| Compound | Symmetry | Case | Method | Remark | Result | observed |
|---|---|---|---|---|---|---|
| B2CTe | P3m1 | sheet, 2 layers | rev-vdW-DF2 | - | mean density of states in a window of roughly ±0.2 eV centred on E_F 0.279 states/eV per atom | - |
| tetragonal TiMoFe2 | #123 | - | LDA | - | mean density of states in a window of roughly ±0.2 eV centred on E_F 1.009 states/eV per atom; average band velocity magnitude at E_F 2.699 10⁵ m/s; spin polarization P close to the Fermi level 37.45 %; largest atomic spin magnetic moment 0.951 μB | - |
| hexagonal GaSn | #194 | (10-10) face, 15.3 Å film | PBE | - | mean density of states in a window of roughly ±0.2 eV centred on E_F 0.398 states/eV per atom | - |
| monoclinic SnMoS2Se2 | #6 | 2D slab, 1 layer | PBE+D3(BJ) | - | mean density of states in a window of roughly ±0.2 eV centred on E_F 0.369 states/eV per atom | - |
| hexagonal ordered Sn0.5Ge0.5 | #194 | (10-10) face, 10.1 Å film | PBEsol | - | mean density of states in a window of roughly ±0.2 eV centred on E_F 0.435 states/eV per atom | - |
| rhombohedral AgAl3 | #166 | - | r2SCAN | - | mean density of states in a window of roughly ±0.2 eV centred on E_F 0.335 states/eV per atom | - |
| orthorhombic NiGe | Pnma | - | PBEsol | - | mean density of states in a window of roughly ±0.2 eV centred on E_F 0.289 states/eV per atom | - |
| orthorhombic Ru2Ir | #71 | (100) face, 9.5 Å film | RPBE | - | mean density of states in a window of roughly ±0.2 eV centred on E_F 1.353 states/eV per atom | - |
| In2PSb | R-3m | (11-20) surface, 7.9 Å film | PBEsol+SOC | doubtful | mean density of states in a window of roughly ±0.2 eV centred on E_F 0.482 states/eV per atom | - |
| orthorhombic CrB4 | #58 | (010) face, 5.4 Å film | LDA | - | mean density of states in a window of roughly ±0.2 eV centred on E_F 0.364 states/eV per atom | - |
| D019 WCo3 | P63/mmc | - | PBE | - | mean density of states in a window of roughly ±0.2 eV centred on E_F 0.660 states/eV per atom; spin polarization P close to the Fermi level -20.02 %; largest atomic spin magnetic moment 0.368 μB | - |
| L12 Ni3Fe | - | - | vdW-DF-C09 | - | mean density of states in a window of roughly ±0.2 eV centred on E_F 0.745 states/eV per atom; spin polarization P close to the Fermi level -57.68 %; largest atomic spin magnetic moment 2.751 μB | ordered moment = 3 μB (for Fe, ordered alloy, approximate value, neutron scattering) |